Relaxed structures from a DFT study of the Cd vacancy at the Te core of the 30° Shockley partial in CdTe (F-43m)

They can include metastable forms and reference structures, such as a clean host or a free molecule. Learned potentials proposed many of the starting structures, and made any amorphous part.

The defect in the dipole's cell (Cd287Te288, charge +2), relaxed in r2SCAN:
575
Lattice="24.8616 -22.7179 1.0841 23.4425 22.7179 -1.3517 0 0 18.5481" pbc="T T T"
Te 14.41 10.861 -0.664
Cd 33.183 11.867 -0.67
Te 30.524 10.886 -0.553
Cd 17.097 11.786 -0.55
Te 19.819 7.063 -0.488
Te 27.888 7.087 -0.456
Cd 30.544 8.057 -0.531
Te 22.485 10.853 -0.488
Cd 25.16 11.805 -0.49
Te 17.129 14.645 -0.548
Te 25.185 14.648 -0.465
Cd 19.821 15.569 -0.468
Cd 27.859 15.613 -0.511
Cd 27.956 4.255 -0.361
Cd 22.494 8.007 -0.448
Te 19.892 18.42 -0.383
Te 27.936 18.454 -0.428
Cd 22.585 19.378 -0.357
Cd 25.512 0.469 -0.158
Te 30.853 -0.508 -0.145
Cd 33.467 0.513 -0.144
Cd 31.09 -3.347 0.1
Te 36.622 -4.194 0.199
Te 17.769 -8.04 0.345
Cd 36.6 -7.077 0.321
Cd 15.02 -3.192 0.309
Cd 12.374 -6.979 0.563
Te 12.324 -4.151 0.602
Cd 39.335 -3.375 0.608
Te 9.735 -8.025 0.728
Cd 7.166 -3.273 0.834
Te 39.603 -0.498 0.92
Te 47.613 -0.497 0.895
Te 7.458 -0.44 0.878
Cd 44.961 0.475 0.935
Cd 4.772 0.489 1.034
Te 4.929 3.321 1.313
Cd 7.642 4.241 1.289
Cd 39.962 4.371 1.328
Te 7.678 7.092 1.436
Te 39.938 7.174 1.41
Cd 37.233 0.754 1.569
Te 37.258 3.51 1.638
Cd 10.373 8.022 1.571
Cd 34.536 8.129 1.626
Te 34.53 10.945 1.642
Cd 13.072 11.819 1.643
Te 13.14 3.215 1.666
Te 15.774 7.074 1.732
Cd 15.792 4.218 1.761
Te 31.898 7.117 1.787
Cd 18.457 8.005 1.814
Te 18.455 10.858 1.773
Te 26.507 10.867 1.828
Cd 21.138 11.793 1.826
Cd 29.174 11.827 1.768
Te 21.172 14.642 1.847
Te 29.183 14.663 1.804
Te 21.262 3.303 1.93
Cd 31.929 4.293 1.869
Te 23.861 7.08 1.875
Cd 26.529 8.029 1.859
Cd 23.855 15.594 1.858
Te 23.939 18.438 1.945
Cd 26.623 19.412 1.902
Te 29.301 3.293 1.968
Cd 23.932 4.241 1.964
Te 18.801 -0.478 2.076
Cd 13.658 0.372 2.095
Cd 21.457 0.471 2.109
Te 26.851 -0.491 2.178
Te 34.859 -0.498 2.186
Cd 29.504 0.466 2.165
Te 24.367 -4.255 2.374
Te 32.489 -4.261 2.434
Cd 18.987 -3.29 2.407
Cd 27.041 -3.325 2.365
Te 21.736 -19.415 2.518
Cd 24.421 -18.444 2.451
Te 24.484 -15.609 2.533
Cd 27.169 -14.657 2.512
Te 27.184 -11.817 2.525
Cd 29.87 -10.884 2.544
Te 21.779 -8.027 2.537
Te 29.851 -8.036 2.49
Cd 24.455 -7.091 2.479
Cd 35.18 -3.365 2.481
Cd 19.18 -14.611 2.629
Te 35.249 -11.838 2.631
Cd 21.827 -10.858 2.569
Cd 32.538 -7.122 2.553
Te 16.345 -4.28 2.577
Te 19.146 -11.79 2.676
Te 37.948 -8.029 2.656
Cd 16.414 -7.1 2.657
Cd 13.761 -10.829 2.821
Te 13.729 -8.005 2.845
Cd 40.647 -7.139 2.852
Te 40.706 -4.274 2.927
Cd 43.422 -3.359 3.021
Cd 11.098 -3.26 3.027
Cd 8.405 -7.084 3.053
Te 8.438 -4.251 3.155
Te 43.613 -0.511 3.24
Cd 40.996 0.513 3.246
Cd 8.635 0.598 3.257
Te 3.409 -0.464 3.371
Te 11.223 -0.456 3.404
Cd 0.726 0.475 3.449
Te 41.202 3.317 3.628
Te 8.968 3.383 3.667
Cd 38.589 8.126 3.729
Cd 11.72 4.253 3.861
Te 11.711 7.095 3.916
Te 35.906 7.212 3.931
Cd 35.858 4.414 3.968
Cd 14.413 8.001 4.037
Te 14.414 10.864 3.975
Cd 33.171 11.859 3.97
Te 17.233 3.331 4.123
Cd 30.535 8.052 4.107
Te 30.514 10.884 4.085
Cd 17.103 11.788 4.086
Cd 25.164 11.809 4.148
Te 17.135 14.646 4.088
Cd 27.858 15.609 4.131
Te 33.285 3.321 4.191
Cd 19.914 4.26 4.236
Te 19.826 7.096 4.151
Te 27.878 7.083 4.181
Cd 22.507 8.023 4.188
Te 22.487 10.864 4.15
Te 25.184 14.651 4.176
Cd 19.828 15.571 4.165
Te 19.904 18.422 4.249
Te 27.922 18.453 4.228
Te 25.282 3.293 4.301
Cd 27.94 4.249 4.277
Cd 22.6 19.384 4.265
Cd 17.605 0.54 4.413
Te 15.01 -0.514 4.517
Te 22.808 -0.48 4.458
Te 30.86 -0.507 4.498
Cd 25.475 0.461 4.475
Cd 33.474 0.515 4.494
Cd 28.455 -18.456 4.726
Te 20.325 -4.25 4.74
Te 28.416 -4.265 4.691
Cd 22.997 -3.31 4.678
Cd 31.095 -3.346 4.737
Te 25.761 -19.408 4.754
Cd 20.445 -18.434 4.846
Te 28.514 -15.615 4.82
Cd 31.208 -14.679 4.841
Cd 25.841 -10.877 4.843
Te 25.808 -8.038 4.798
Cd 20.419 -7.083 4.847
Cd 28.487 -7.109 4.803
Te 36.619 -4.201 4.836
Te 20.48 -15.605 4.936
Cd 23.161 -14.653 4.856
Te 23.16 -11.819 4.881
Te 31.223 -11.829 4.863
Te 33.915 -8.043 4.88
Cd 15.054 -3.31 4.904
Cd 33.918 -10.91 4.957
Cd 17.796 -10.84 4.997
Te 17.742 -8.012 4.994
Cd 36.596 -7.085 4.96
Te 15.115 -11.774 5.126
Cd 12.422 -7.142 5.212
Cd 39.33 -3.379 5.245
Te 12.429 -4.316 5.287
Te 9.734 -8.032 5.364
Cd 7.153 -3.321 5.503
Te 47.657 -0.49 5.488
Te 7.394 -0.459 5.641
Te 39.597 -0.501 5.554
Cd 44.995 0.47 5.553
Cd 12.659 0.434 5.742
Cd 4.697 0.479 5.732
Te 4.92 3.315 5.975
Cd 7.61 4.29 5.981
Cd 39.959 4.372 5.957
Te 39.933 7.175 6.028
Te 7.674 7.12 6.104
Cd 37.23 0.756 6.204
Te 13.028 3.238 6.21
Te 37.256 3.511 6.273
Cd 10.397 7.97 6.269
Cd 34.534 8.11 6.26
Te 34.532 10.925 6.271
Cd 13.068 11.808 6.286
Cd 15.743 4.144 6.373
Te 15.738 7.013 6.375
Te 31.894 7.104 6.419
Te 18.436 10.83 6.412
Cd 29.175 11.836 6.408
Te 29.201 14.677 6.442
Cd 31.925 4.282 6.502
Te 23.852 7.074 6.515
Cd 18.42 7.974 6.456
Cd 26.523 8.027 6.498
Te 26.507 10.867 6.466
Cd 21.119 11.773 6.466
Te 21.156 14.624 6.485
Cd 23.836 15.578 6.496
Te 21.241 3.293 6.587
Te 29.296 3.284 6.599
Cd 23.918 4.236 6.611
Te 23.909 18.424 6.583
Cd 26.585 19.398 6.55
Te 18.835 -0.521 6.768
Te 26.834 -0.496 6.807
Te 34.86 -0.5 6.824
Cd 21.501 0.466 6.787
Cd 29.49 0.458 6.798
Te 24.368 -4.261 6.994
Cd 27.043 -3.329 6.996
Cd 24.432 -18.451 7.078
Cd 27.172 -14.667 7.137
Te 29.851 -8.042 7.126
Cd 24.453 -7.098 7.111
Te 32.489 -4.263 7.071
Cd 18.985 -3.362 7.077
Cd 35.181 -3.368 7.118
Te 21.746 -19.418 7.152
Te 24.486 -15.615 7.165
Te 27.183 -11.826 7.16
Cd 21.826 -10.862 7.199
Cd 29.868 -10.891 7.175
Te 21.776 -8.031 7.161
Cd 32.536 -7.123 7.183
Cd 19.178 -14.615 7.259
Te 35.254 -11.878 7.288
Te 19.144 -11.793 7.299
Te 37.946 -8.041 7.293
Cd 16.407 -7.063 7.324
Te 16.302 -4.231 7.297
Cd 13.775 -10.88 7.47
Te 13.751 -8.058 7.529
Cd 40.645 -7.146 7.487
Te 40.705 -4.279 7.56
Cd 43.42 -3.359 7.648
Cd 8.43 -7.065 7.695
Cd 11.264 -3.367 7.68
Te 8.531 -4.216 7.791
Te 43.616 -0.51 7.851
Cd 40.999 0.517 7.871
Te 3.35 -0.479 8.045
Cd 8.261 0.684 8.045
Cd 0.678 0.478 8.093
Te 11.817 -0.58 8.239
Te 8.992 3.345 8.329
Te 41.199 3.321 8.26
Cd 38.594 8.082 8.365
Cd 11.807 4.04 8.637
Cd 35.852 4.402 8.605
Te 11.721 6.933 8.589
Te 35.901 7.199 8.569
Te 14.4 10.822 8.612
Cd 33.159 11.801 8.602
Cd 14.387 7.957 8.692
Cd 30.527 8.026 8.74
Te 30.496 10.854 8.719
Cd 17.085 11.765 8.726
Te 17.12 14.625 8.725
Te 17.098 3.307 8.799
Te 33.278 3.312 8.827
Te 19.788 7.052 8.789
Te 27.869 7.068 8.816
Cd 22.475 7.989 8.826
Te 22.467 10.834 8.786
Cd 25.143 11.787 8.784
Te 25.167 14.631 8.81
Cd 19.811 15.558 8.801
Cd 27.84 15.589 8.765
Te 25.282 3.283 8.934
Cd 19.829 4.212 8.879
Cd 27.94 4.237 8.911
Te 19.879 18.41 8.884
Te 27.902 18.433 8.857
Cd 22.569 19.374 8.902
Cd 17.628 0.584 9.022
Te 22.822 -0.492 9.123
Te 30.852 -0.514 9.132
Cd 25.488 0.456 9.121
Cd 33.467 0.507 9.13
Te 28.411 -4.271 9.326
Cd 23.032 -3.322 9.312
Te 25.745 -19.408 9.398
Cd 28.436 -18.452 9.379
Te 25.803 -8.039 9.433
Cd 28.485 -7.115 9.438
Te 20.368 -4.279 9.375
Cd 31.091 -3.352 9.374
Cd 20.444 -18.434 9.475
Te 28.5 -15.613 9.46
Cd 23.159 -14.653 9.486
Cd 31.183 -14.659 9.502
Te 23.155 -11.818 9.516
Te 31.216 -11.814 9.504
Cd 25.837 -10.879 9.475
Te 33.914 -8.033 9.513
Cd 20.436 -7.114 9.491
Te 36.622 -4.199 9.473
Te 14.348 -0.624 9.457
Te 20.476 -15.605 9.568
Cd 17.802 -10.86 9.627
Cd 33.912 -10.894 9.584
Te 17.758 -8.033 9.622
Cd 36.598 -7.082 9.594
Cd 14.92 -3.438 9.67
Te 15.132 -11.822 9.765
Cd 12.383 -7.249 9.883
Cd 39.334 -3.376 9.879
Te 9.693 -8.095 10.005
Te 12.311 -4.432 10.059
Cd 7.145 -3.38 10.115
Te 47.604 -0.499 10.116
Te 39.605 -0.5 10.186
Cd 44.952 0.474 10.184
Te 7.345 -0.519 10.377
Cd 4.661 0.48 10.392
Te 4.916 3.311 10.612
Cd 39.959 4.368 10.597
Cd 7.614 4.268 10.676
Te 7.667 7.107 10.733
Te 39.931 7.171 10.681
Cd 37.234 0.75 10.837
Te 37.255 3.506 10.91
Cd 10.381 7.986 10.865
Cd 34.529 8.093 10.901
Te 34.526 10.906 10.913
Cd 13.067 11.806 10.917
Te 15.741 7.014 11.025
Te 18.433 10.826 11.049
Cd 29.148 11.779 11.046
Te 13.073 3.13 11.063
Cd 31.923 4.274 11.141
Te 23.836 7.052 11.147
Te 31.888 7.095 11.057
Cd 18.422 7.97 11.109
Cd 26.507 7.998 11.133
Te 26.479 10.834 11.101
Cd 21.116 11.769 11.102
Te 21.147 14.619 11.119
Te 29.139 14.612 11.081
Cd 23.827 15.573 11.131
Te 21.222 3.28 11.204
Te 29.293 3.28 11.237
Cd 15.739 4.152 11.184
Cd 23.902 4.213 11.237
Te 23.888 18.418 11.213
Cd 26.564 19.392 11.183
Te 18.715 -0.519 11.383
Te 26.839 -0.501 11.45
Cd 21.405 0.449 11.397
Cd 29.494 0.454 11.438
Te 34.861 -0.502 11.459
Te 24.369 -4.262 11.644
Cd 27.043 -3.334 11.636
Cd 24.415 -18.443 11.717
Te 32.489 -4.264 11.707
Cd 19.002 -3.357 11.672
Te 21.731 -19.417 11.788
Te 24.479 -15.609 11.802
Cd 27.163 -14.657 11.778
Te 27.18 -11.817 11.796
Cd 21.824 -10.865 11.841
Cd 29.867 -10.889 11.823
Te 21.779 -8.034 11.814
Te 29.85 -8.04 11.765
Cd 24.455 -7.099 11.751
Cd 32.536 -7.125 11.823
Cd 35.18 -3.369 11.754
Cd 19.176 -14.62 11.895
Te 35.249 -11.869 11.905
Te 19.142 -11.798 11.94
Te 37.944 -8.042 11.927
Te 16.357 -4.295 11.923
Cd 16.423 -7.122 11.963
Cd 13.501 0.422 12.017
Cd 13.784 -10.953 12.109
Cd 40.643 -7.147 12.124
Te 13.781 -8.14 12.155
Te 40.701 -4.28 12.198
Cd 8.37 -7.187 12.348
Cd 43.415 -3.361 12.29
Te 8.358 -4.356 12.457
Cd 11.049 -3.541 12.46
Te 43.612 -0.512 12.5
Cd 40.995 0.512 12.514
Te 3.267 -0.482 12.665
Cd 0.611 0.487 12.712
Cd 8.424 0.611 12.771
Te 41.195 3.316 12.901
Te 9.006 3.355 12.978
Cd 38.593 8.094 13.019
Te 10.954 -0.701 13.143
Cd 35.857 4.402 13.244
Te 11.707 7.068 13.211
Te 35.903 7.199 13.211
Te 14.408 10.858 13.248
Cd 33.167 11.812 13.246
Cd 14.402 7.995 13.337
Cd 11.814 4.226 13.392
Te 19.815 7.075 13.429
Cd 30.528 8.027 13.38
Te 22.47 10.845 13.424
Te 30.505 10.855 13.358
Cd 17.096 11.78 13.364
Cd 25.145 11.785 13.424
Te 17.126 14.639 13.362
Te 25.149 14.625 13.449
Cd 19.819 15.565 13.44
Cd 27.821 15.572 13.408
Te 17.219 3.284 13.463
Te 33.281 3.315 13.466
Cd 19.879 4.236 13.527
Cd 27.935 4.235 13.547
Te 27.87 7.067 13.453
Cd 22.494 8.004 13.465
Te 19.886 18.417 13.523
Te 27.844 18.409 13.495
Cd 22.578 19.381 13.544
Te 25.275 3.284 13.566
Te 22.781 -0.482 13.731
Cd 25.452 0.454 13.74
Te 30.859 -0.511 13.768
Cd 17.462 0.443 13.752
Cd 33.474 0.509 13.767
Cd 23.002 -3.31 13.948
Te 25.733 -19.403 14.031
Cd 28.425 -18.438 14.012
Te 28.413 -4.266 13.967
Te 20.336 -4.249 14.019
Cd 31.093 -3.349 14.01
Cd 20.438 -18.435 14.115
Te 28.501 -15.601 14.092
Cd 23.156 -14.652 14.127
Te 31.22 -11.829 14.143
Cd 25.836 -10.877 14.116
Te 25.806 -8.038 14.073
Te 33.914 -8.042 14.149
Cd 20.427 -7.08 14.13
Cd 28.485 -7.109 14.076
Te 36.62 -4.201 14.11
Te 20.475 -15.606 14.206
Cd 31.201 -14.68 14.152
Te 23.156 -11.818 14.156
Cd 33.914 -10.909 14.221
Cd 36.596 -7.084 14.23
Cd 15.089 -3.18 14.23
Cd 17.801 -10.868 14.271
Te 17.765 -8.045 14.276
Te 14.885 -0.406 14.257
Te 15.125 -11.81 14.441
Cd 12.44 -7.28 14.495
Cd 39.332 -3.378 14.519
Te 9.73 -8.086 14.648
Te 12.549 -4.475 14.593
Cd 7.06 -3.341 14.773
Te 39.603 -0.501 14.83
Te 47.613 -0.492 14.778
Cd 44.959 0.471 14.832
Te 7.069 -0.504 14.954
Cd 4.466 0.553 15.033
Te 4.899 3.349 15.248
Cd 39.96 4.366 15.239
Cd 7.646 4.227 15.317
Te 39.937 7.168 15.324
Te 7.676 7.081 15.386
Cd 37.235 0.753 15.482
Cd 10.382 7.996 15.541
Cd 34.535 8.108 15.54
Te 13.118 3.04 15.554
Te 37.256 3.509 15.552
Te 34.533 10.922 15.558
Cd 13.066 11.817 15.556
Cd 15.676 4.162 15.716
Te 15.763 7.038 15.65
Te 31.894 7.104 15.697
Cd 18.435 7.986 15.741
Te 18.443 10.842 15.688
Te 26.502 10.859 15.739
Cd 21.125 11.778 15.743
Cd 29.17 11.813 15.682
Te 29.177 14.648 15.711
Cd 31.926 4.282 15.778
Te 23.859 7.077 15.787
Cd 26.528 8.022 15.773
Te 21.152 14.627 15.76
Cd 23.831 15.578 15.776
Cd 26.567 19.39 15.833
Te 11.353 -0.548 15.927
Te 21.266 3.302 15.854
Te 29.296 3.286 15.872
Cd 23.931 4.24 15.884
Te 23.891 18.422 15.86
Te 18.835 -0.474 16.1
Te 26.834 -0.492 16.067
Te 34.861 -0.499 16.099
Cd 21.478 0.473 16.077
Cd 29.49 0.459 16.067
Te 24.365 -4.255 16.271
Te 32.489 -4.26 16.345
Cd 18.99 -3.291 16.346
Cd 27.038 -3.324 16.271
Te 21.727 -19.417 16.426
Cd 24.409 -18.441 16.354
Te 24.478 -15.607 16.44
Cd 27.164 -14.659 16.416
Te 27.18 -11.817 16.434
Te 21.779 -8.026 16.445
Te 29.85 -8.035 16.401
Cd 24.453 -7.091 16.387
Cd 35.181 -3.367 16.392
Cd 19.182 -14.623 16.538
Cd 21.827 -10.857 16.479
Cd 29.865 -10.883 16.451
Cd 32.536 -7.12 16.454
Te 16.356 -4.267 16.547
Te 35.248 -11.857 16.555
Te 19.15 -11.803 16.58
Te 37.946 -8.031 16.565
Cd 16.414 -7.076 16.589
Cd 11.097 -3.296 16.726
Cd 13.775 -10.88 16.777
Cd 40.646 -7.141 16.762
Te 40.706 -4.275 16.837
Te 13.761 -8.064 16.853
Cd 43.422 -3.358 16.931
Cd 8.4 -7.102 16.966
Te 8.439 -4.273 17.038
Cd 8.819 0.425 16.998
Te 43.617 -0.51 17.147
Cd 40.999 0.513 17.155
Te 3.264 -0.487 17.363
Cd 0.614 0.489 17.394
Te 41.2 3.318 17.542
Te 9.058 3.234 17.584
Cd 38.592 8.099 17.654
Cd 11.839 4.127 17.763
Cd 35.855 4.409 17.883
Te 11.729 7.008 17.85
Te 35.903 7.206 17.85
Cd 14.4 7.996 17.943
Te 17.183 3.272 18.038
Te 33.28 3.319 18.105
Cd 19.848 4.211 18.147
Te 14.624 -0.514 18.225
Te 25.302 3.298 18.209
Cd 17.26 0.418 18.326
Te 22.858 -0.483 18.386
Te 28.409 -4.262 18.602
Cd 23.018 -3.313 18.591
Te 25.728 -19.399 18.668
Cd 28.419 -18.435 18.652
Te 28.496 -15.597 18.735
Te 25.804 -8.034 18.71
Cd 28.485 -7.107 18.713
Te 20.357 -4.254 18.658
Cd 20.442 -18.432 18.757
Cd 31.189 -14.659 18.765
Cd 23.162 -14.649 18.768
Te 23.158 -11.814 18.794
Te 31.218 -11.812 18.774
Cd 25.839 -10.874 18.754
Te 33.914 -8.02 18.786
Cd 20.433 -7.081 18.767
Te 20.48 -15.603 18.85
Cd 17.809 -10.861 18.905
Cd 33.908 -10.88 18.853
Te 15.134 -11.804 19.073
